First-principles data

Task: estimate the PBE result for K5AuPBi (P6_3mc).
Answer: calculated energy band gap 0.6 eV

Task: estimate the GW (G₀W₀@PBE) result for SnSiC2 (P3m1).
Answer: calculated energy band gap 2.3 eV